DFT results

HSE06 with spin–orbit coupling gives electrons in Zn2NF [Pna21] a S (900 K, doping 1e+18 cm⁻³) of -516 μV K⁻¹, a S (900 K, doping 1e+19 cm⁻³) of -320 μV K⁻¹ and a S (900 K, doping 1e+20 cm⁻³) of -142 μV K⁻¹.
r2SCAN predicts that skutterudite Fe₄CeP₁₂ has a specific isochoric heat capacity cv at T = 298 K of 0.473 J/g·K.
r2SCAN+rVV10 predicts that Sc(HCO2)3 [R-3c] has a Sc RMS displacement per axis at 0 K of 0.050 angstrom, a H RMS displacement per axis at 0 K of 0.146 angstrom, a C RMS displacement per axis at 0 K of 0.065 angstrom and an O RMS displacement per axis at 0 K of 0.079 angstrom.
r2SCAN gives tetragonal NbRhO₄ [I4₁md] a square root of the c-axis mean-square displacement (MSD) of Rh at 298 K of 0.052 angstrom, a r.m.s. amplitude of thermal vibration of Rh transverse to the c-axis at T = 298 K of 0.052 angstrom, a square root of the c-axis mean-square displacement (MSD) of Nb at 298 K of 0.062 angstrom, a r.m.s. amplitude of thermal vibration of Nb transverse to the c-axis at T = 298 K of 0.068 angstrom, a square root of the c-axis mean-square displacement (MSD) of O at 298 K of 0.066 angstrom and a r.m.s. amplitude of thermal vibration of O transverse to the c-axis at T = 298 K of 0.076 angstrom.
r2SCAN with spin–orbit coupling predicts that mobile electrons in monoclinic Sr₂SeO₄F₂ [C2/c] has a S (600 K, doping 1e+18 cm⁻³) of -529 μV K⁻¹, a S (600 K, doping 1e+19 cm⁻³) of -332 μV K⁻¹, a S (600 K, doping 1e+20 cm⁻³) of -152 μV K⁻¹ and a S (600 K, doping 1e+21 cm⁻³) of -40 μV K⁻¹.
r2SCAN predicts that tetragonal Ta [P4̄2₁m] has a sum of the elastic compliance constants s11 and s12 at 0 K of 3.33 1/TPa, a S13 at 0 K of -1.61 1/TPa and a S33 at 0 K of 4.71 1/TPa.
r2SCAN+rVV10 predicts that tetragonal InRbTe₂ [I4/mcm] has a square root of the c-axis mean-square displacement (MSD) of Rb at 298 K of 0.139 angstrom, a r.m.s. amplitude of thermal vibration of Rb transverse to the c-axis at T = 298 K of 0.161 angstrom, a square root of the c-axis mean-square displacement (MSD) of In at 298 K of 0.107 angstrom, a r.m.s. amplitude of thermal vibration of In transverse to the c-axis at T = 298 K of 0.147 angstrom, a square root of the c-axis mean-square displacement (MSD) of Te at 298 K of 0.125 angstrom and a r.m.s. amplitude of thermal vibration of Te transverse to the c-axis at T = 298 K of 0.135 angstrom.
HSE06 with spin–orbit coupling gives electrons in Sr7Zr(BO3)6 [R-3] a maximum S²σ/τ at 300 K of 3.1 ×10¹⁰ W/(m K² s), a maximum S²σ/τ at 600 K of 4.7 ×10¹⁰ W/(m K² s) and a maximum S²σ/τ at 900 K of 4.6 ×10¹⁰ W/(m K² s).
r2SCAN predicts that Mg2B24C [P-4n2] (at 600 K) has a phonon frequency at 50% of cumulative κ_lat (grain size 100 nm) of 235 1/cm and a phonon frequency at 90% of cumulative κ_lat (grain size 100 nm) of 506 1/cm.
HSE06 with spin–orbit coupling predicts that holes in tetragonal LiCsBr₂ [P4/nmm] has a maximum S²σ/τ at 300 K of 21 ×10¹⁰ W/(m K² s), a maximum S²σ/τ at 600 K of 42 ×10¹⁰ W/(m K² s) and a maximum S²σ/τ at 900 K of 53 ×10¹⁰ W/(m K² s).
r2SCAN predicts that orthorhombic Ti₂Ge₃Si [C222₁] has an average linear coefficient of thermal expansion (CTE) at 100 K of 6.7 10⁻⁶/K, an average linear coefficient of thermal expansion (CTE) at 200 K of 10.6 10⁻⁶/K, an average linear coefficient of thermal expansion (CTE) at 300 K of 11.8 10⁻⁶/K, an average linear coefficient of thermal expansion (CTE) at 400 K of 12.2 10⁻⁶/K, an average linear coefficient of thermal expansion (CTE) at 500 K of 12.5 10⁻⁶/K and an average linear coefficient of thermal expansion (CTE) at 700 K of 12.7 10⁻⁶/K.
r2SCAN gives cubic RuSeS [P2₁3] an effective e33 along the optimum direction of 0.04 C/m², a maximum longitudinal piezoelectric coefficient d33* of 0.2 pC/N, a largest shear piezoelectric strain coefficient of 0.4 pC/N, a magnitude of the piezoelectric charge constant under hydrostatic pressure of 0.0 pC/N, a largest longitudinal piezoelectric voltage constant of 1.4 mV m/N and a max. thickness-mode k² of 0.0 %.